Calculated properties

At the transition-state theory on ωB97M-V//r²SCAN+rVV10 level, the reaction Ru(dmbd)(CO)3 → Ru(dmbd)(CO)2* + CO (Ru(dmbd)(CO)3 = tricarbonyl(2,3-dimethylbutadiene)ruthenium) at a full inhibitor layer of (dimethylamino)trimethylsilane (bound by SiMe3(NMe2) + H* → SiC3H9* + C2H7N; 2.8 per nm²), less one molecule per cell, on amorphous SiO2 surface with an OH density of 4.1 nm⁻² (surface cell area 1.45 nm², p = 10 Pa) (remark: not checked against measurements; from a constrained structure, not a true saddle; one patch of a glass that a learned potential made; the constraint may raise the top; the slab has a lower form; the true top may be higher; with estimated vibrations) shows a log10 of the rate constant from the adsorbed state in s⁻¹ at 250 °C of -14.8.